Simulation summary

r²SCAN run on LaYSn6 (space group P4/mmm) finished: average atomic basin volume of lanthanum from Bader analysis = 22.9 Å^3, average atomic basin volume of yttrium from Bader analysis = 17.2 Å^3, average atomic basin volume of tin from Bader analysis = 29.0 Å^3
r²SCAN run on Zr5BN4 (space group I4/m) finished: bulk modulus K = 239 GPa
r²SCAN run on Ca3Ga3Al (space group C2/m) finished: reflectance at a wavelength of 450 nm = 51 %, reflectance at a wavelength of 550 nm = 52 %, reflectance at a wavelength of 633 nm = 53 %, reflectance at a wavelength of 650 nm = 54 %
r²SCAN run on K2NaZnF6 (space group Fm-3m, cubic) finished: saturation magnetisation μ_0M_s = 0.083 T, spin polarisation at the Fermi level = -100 %
r²SCAN run on K2Cu3US5 (space group Cmcm, orthorhombic) (remark: metallic, and in good metals electrons carry most of the heat) finished: B/G = 1.77, compressional wave velocity = 3.85 km/s, transverse sound velocity = 2.19 km/s, average sound velocity = 2.43 km/s, Debye temperature = 258 K, minimum lattice thermal conductivity = 0.58 W/(m·K)
r²SCAN run on Ba5In5Sn (space group P-6m2, hexagonal) finished: reflection dip wavelength λ_dip = 480 nm, reflectance at the dip = 49 %
r²SCAN run on Co2MnGe (space group P4/mmm, tetragonal) finished: ε″ (interband, 3 eV) = 21, ε″ (interband, 5 eV) = 10
r2SCAN+U run on CoPtTaO6 (space group P42nm, tetragonal) finished: ab-plane effective electron mass = 0.60 mₑ, effective electron mass in the c direction = 1.5 mₑ
r²SCAN run on AgZn3Ga (space group Cmcm, orthorhombic) finished: reflectance at a wavelength of 450 nm = 79 %, reflectance at a wavelength of 550 nm = 76 %, reflectance at a wavelength of 633 nm = 73 %, reflectance at a wavelength of 650 nm = 73 %
r2SCAN+rVV10 run on RaAc2ZnS5 (space group I4/mcm, tetragonal) finished: average atomic basin volume of radium from Bader analysis = 30.3 Å^3, average atomic basin volume of zinc from Bader analysis = 12.6 Å^3, average atomic basin volume of actinium from Bader analysis = 23.4 Å^3, average atomic basin volume of sulfur from Bader analysis = 28.8 Å^3
r²SCAN run on Ag7MgF12 (space group R-3, rhombohedral) finished: average atomic basin volume of silver from Bader analysis = 20.4 Å^3, average atomic basin volume of magnesium from Bader analysis = 4.3 Å^3, average atomic basin volume of fluorine from Bader analysis = 15.2 Å^3
r²SCAN run on YIr2Al3 (space group P6/mmm, hexagonal) (remark: metallic, and in good metals electrons carry most of the heat) finished: Wiedemann–Franz electronic thermal conductivity at 300 K = 34 W/(m·K), B/G = 1.84, compressional wave velocity = 5.45 km/s, transverse sound velocity = 3.06 km/s, average sound velocity = 3.41 km/s, Debye temperature = 394 K, minimum lattice thermal conductivity = 0.97 W/(m·K)